Calculations on a sheet of CuAlPBr (-0.5% biaxial strain in its plane) with r²SCAN (remark: doubtful) yield an E_vac − EF of 4.52 eV.
Calculations on a sheet of GeSe2 (+0.8% biaxial strain in its plane) with GGA-PBEsol yield an E_vac − EF of 5.64 eV.